[PBEsol on r²SCAN geometries] ZrB2 in P6/mmm, Mn migration by the vacancy mechanism, on Zr's site, paired with a vacancy of Zr, rich limits set by the pure elements or spontaneous vacancies, ignoring other compounds (remark: the same calculation in r2SCAN missed its lab check; may not be converged with the cell's size; diffusion in real samples may be far faster): activation energy of diffusion with equilibrium vacancies (Zr-rich) = 10.73 eV, activation energy of diffusion with equilibrium vacancies (B-rich) = 7.49 eV
[r2SCAN] VN in #187, Ni diffusing by the vacancy mechanism, at a V lattice site with a paired V vacancy, rich limits bounded by the pure elements or by spontaneously forming vacancies, no competing compounds included (remark: this method missed its lab check; diffusion in real samples may be far faster): activation energy of diffusion with equilibrium vacancies (V-rich) = 6.30 eV, activation energy of diffusion with equilibrium vacancies (N-rich) = 3.59 eV
[RPBE on r²SCAN geometries] OsAl in #221, Ga diffusing by the vacancy mechanism, at an Al lattice site with a paired Al vacancy, rich limits bounded by the pure elements or by spontaneously forming vacancies, no competing compounds included (remark: the same calculation in r2SCAN missed its lab check; an upper bound; diffusion in real samples may be far faster): activation energy of diffusion with equilibrium vacancies (Os-rich) = 5.46 eV, activation energy of diffusion with equilibrium vacancies (Al-rich) = 6.18 eV
[PBEsol on r²SCAN geometries] RhAl in #221, Co diffusing by the vacancy mechanism, at an Al lattice site with a paired Al vacancy, rich limits bounded by the pure elements or by spontaneously forming vacancies, no competing compounds included (remark: the same calculation in r2SCAN missed its lab check; diffusion in real samples may be far faster): activation energy of diffusion with equilibrium vacancies (Rh-rich) = 2.82 eV, activation energy of diffusion with equilibrium vacancies (Al-rich) = 4.75 eV
[optB86b-vdW on r²SCAN geometries] IrO2 in P42/mnm, Si migration by the vacancy mechanism, on Ir's site, paired with a vacancy of Ir, rich limits set by the pure elements or spontaneous vacancies, ignoring other compounds (remark: the same calculation in r2SCAN missed its lab check; diffusion in real samples may be far faster): activation energy of diffusion with equilibrium vacancies (Ir-rich) = 7.08 eV, activation energy of diffusion with equilibrium vacancies (O-rich) = 4.25 eV
[optB86b-vdW on r²SCAN geometries] MoP in #187, Ta diffusing by the vacancy mechanism, at a Mo lattice site with a paired Mo vacancy, rich limits bounded by the pure elements or by spontaneously forming vacancies, no competing compounds included (remark: the same calculation in r2SCAN missed its lab check; a structure wasn't relaxed in its final electronic state; diffusion in real samples may be far faster): activation energy of diffusion with equilibrium vacancies (Mo-rich) = 6.25 eV, activation energy of diffusion with equilibrium vacancies (P-rich) = 4.88 eV
[r2SCAN] NbC in Fm-3m, Ni migration by the vacancy mechanism, on C's site, paired with a vacancy of C, rich limits set by the pure elements or spontaneous vacancies, ignoring other compounds (remark: this method missed its lab check; diffusion in real samples may be far faster): activation energy of diffusion with equilibrium vacancies (Nb-rich) = 2.58 eV, activation energy of diffusion with equilibrium vacancies (C-rich) = 2.64 eV
[PBEsol on r²SCAN geometries] TaN in #187, Os diffusing by the vacancy mechanism, at a Ta lattice site with a paired Ta vacancy, rich limits bounded by the pure elements or by spontaneously forming vacancies, no competing compounds included (remark: the same calculation in r2SCAN missed its lab check; diffusion in real samples may be far faster): activation energy of diffusion with equilibrium vacancies (Ta-rich) = 6.34 eV, activation energy of diffusion with equilibrium vacancies (N-rich) = 3.68 eV
[r2SCAN] HfC in Fm-3m, Mn migration by the vacancy mechanism, on Hf's site, paired with a vacancy of Hf, rich limits set by the pure elements or spontaneous vacancies, ignoring other compounds (remark: this method missed its lab check; a lower path may be missing; diffusion in real samples may be far faster): activation energy of diffusion with equilibrium vacancies (Hf-rich) = 12.35 eV, activation energy of diffusion with equilibrium vacancies (C-rich) = 10.91 eV
[optB86b-vdW on r²SCAN geometries] ScAl in #221, vanadium diffusing by the vacancy mechanism, at an Al lattice site with a paired Al vacancy, rich limits bounded by the pure elements or by spontaneously forming vacancies, no competing compounds included (remark: the same calculation in r2SCAN missed its lab check; the whole cell distorts, so it may depend on the cell's size; an upper bound; diffusion in real samples may be far faster): activation energy of diffusion with equilibrium vacancies (Sc-rich) = 3.19 eV, activation energy of diffusion with equilibrium vacancies (Al-rich) = 4.14 eV
[RPBE on r²SCAN geometries] NiAl in Pm-3m, Ir migration by the vacancy mechanism, starting from Ir on Al's site and a vacancy of Al, whose lowest pair has Ir moved to Ni's site, rich limits set by the pure elements or spontaneous vacancies, ignoring other compounds (remark: the same calculation in r2SCAN missed its lab check; a lower, disordered structure isn't counted; an upper bound; diffusion in real samples may be far faster): activation energy of diffusion with equilibrium vacancies (Ni-rich) = 2.43 eV, activation energy of diffusion with equilibrium vacancies (Al-rich) = 3.47 eV
[PBEsol on r²SCAN geometries] NbAl3 in #139, Ru diffusing by the vacancy mechanism, from Ru_Al plus V_Al, ground-state pair has Ru moved to the Nb sublattice, rich-limit chemical potentials from the elements or vanishing vacancy formation energy, competing compounds neglected (remark: the same calculation in r2SCAN missed its lab check; diffusion in real samples may be far faster): activation energy of diffusion with equilibrium vacancies (Nb-rich) = 2.88 eV, activation energy of diffusion with equilibrium vacancies (Al-rich) = 3.45 eV
[r2SCAN] Ni3Si in #221, Ag diffusing by the vacancy mechanism, at a Ni lattice site with a paired Ni vacancy, rich limits bounded by the pure elements or by spontaneously forming vacancies, no competing compounds included (remark: this method missed its lab check; an upper bound; diffusion in real samples may be far faster): activation energy of diffusion with equilibrium vacancies (Ni-rich) = 2.49 eV, activation energy of diffusion with equilibrium vacancies (Si-rich) = 1.91 eV
[r2SCAN] Ru2Al3 in I4/mmm, Hf migration by the vacancy mechanism, on Al's site, paired with a vacancy of Al, rich limits set by the pure elements or spontaneous vacancies, ignoring other compounds (remark: this method missed its lab check; a lower, disordered structure isn't counted; an upper bound; diffusion in real samples may be far faster): activation energy of diffusion with equilibrium vacancies (Ru-rich) = 3.50 eV, activation energy of diffusion with equilibrium vacancies (Al-rich) = 4.78 eV
[r2SCAN] RuSi in #221, La diffusing by the vacancy mechanism, at a Si lattice site with a paired Si vacancy, rich limits bounded by the pure elements or by spontaneously forming vacancies, no competing compounds included (remark: this method missed its lab check; diffusion in real samples may be far faster): activation energy of diffusion with equilibrium vacancies (Ru-rich) = 1.51 eV, activation energy of diffusion with equilibrium vacancies (Si-rich) = 1.78 eV
[RPBE on r²SCAN geometries] TaSi2 in #180, Ca diffusing by the vacancy mechanism, at a Si lattice site with a paired Si vacancy, rich limits bounded by the pure elements or by spontaneously forming vacancies, no competing compounds included (remark: the same calculation in r2SCAN missed its lab check; diffusion in real samples may be far faster): activation energy of diffusion with equilibrium vacancies (Ta-rich) = 1.75 eV, activation energy of diffusion with equilibrium vacancies (Si-rich) = 2.42 eV
[optB86b-vdW on r²SCAN geometries] Pd2Si in #189, Zn diffusing by the vacancy mechanism, at a Pd lattice site with a paired Pd vacancy, rich limits bounded by the pure elements or by spontaneously forming vacancies, no competing compounds included (remark: the same calculation in r2SCAN missed its lab check; diffusion in real samples may be far faster): activation energy of diffusion with equilibrium vacancies (Pd-rich) = 2.68 eV, activation energy of diffusion with equilibrium vacancies (Si-rich) = 1.67 eV
[r2SCAN] HfB2 in P6/mmm, Ti migration by the vacancy mechanism, on Hf's site, paired with a vacancy of Hf, rich limits set by the pure elements or spontaneous vacancies, ignoring other compounds (remark: this method missed its lab check; may not be converged with the cell's size; diffusion in real samples may be far faster): activation energy of diffusion with equilibrium vacancies (Hf-rich) = 10.92 eV, activation energy of diffusion with equilibrium vacancies (B-rich) = 7.71 eV
[PBEsol on r²SCAN geometries] Os in P63/mmc, Ag migration by the vacancy mechanism, on Os's site, paired with a vacancy of Os (remark: the same calculation in r2SCAN missed its lab check on differences between solutes): activation energy of diffusion with equilibrium vacancies = 6.16 eV, activation energy of diffusion at a fixed vacancy concentration = 2.68 eV
[RPBE on r²SCAN geometries] Ni2Si in #62, Re diffusing by the vacancy mechanism, Ni sublattice, paired with V_Ni, lattice parameters b < a < c, rich limits at the elemental references or the onset of spontaneous vacancy formation, other compounds not considered (remark: the same calculation in r2SCAN missed its lab check; diffusion in real samples may be far faster): activation energy of diffusion with equilibrium vacancies (Ni-rich) = 2.69 eV, activation energy of diffusion with equilibrium vacancies (Si-rich) = 1.92 eV
[r2SCAN] TiB2 in #191, Mg diffusing by the vacancy mechanism, at a Ti lattice site with a paired Ti vacancy, rich limits bounded by the pure elements or by spontaneously forming vacancies, no competing compounds included (remark: this method missed its lab check; may not be converged with the cell's size; diffusion in real samples may be far faster): activation energy of diffusion with equilibrium vacancies (Ti-rich) = 11.11 eV, activation energy of diffusion with equilibrium vacancies (B-rich) = 7.75 eV
[optB86b-vdW on r²SCAN geometries] Ir in #225, K diffusing by the vacancy mechanism, Ir-site substitutional–vacancy pair, vacancy also on the Ir site (remark: the same calculation in r2SCAN missed its lab check on differences between solutes): activation energy of diffusion with equilibrium vacancies = 3.53 eV, activation energy of diffusion at a fixed vacancy concentration = 1.78 eV
[RPBE on r²SCAN geometries] Mo3Al in #223, Zr diffusing by the vacancy mechanism, at a Mo lattice site with a paired Mo vacancy, rich limits bounded by the pure elements or by spontaneously forming vacancies, no competing compounds included (remark: the same calculation in r2SCAN missed its lab check; an upper bound; diffusion in real samples may be far faster): activation energy of diffusion with equilibrium vacancies (Mo-rich) = 6.13 eV, activation energy of diffusion with equilibrium vacancies (Al-rich) = 5.82 eV
[PBEsol on r²SCAN geometries] CoSi2 in #225, K diffusing by the vacancy mechanism, at a Si lattice site with a paired Si vacancy, rich limits bounded by the pure elements or by spontaneously forming vacancies, no competing compounds included (remark: the same calculation in r2SCAN missed its lab check; an upper bound; diffusion in real samples may be far faster): activation energy of diffusion with equilibrium vacancies (Co-rich) = 1.25 eV, activation energy of diffusion with equilibrium vacancies (Si-rich) = 2.12 eV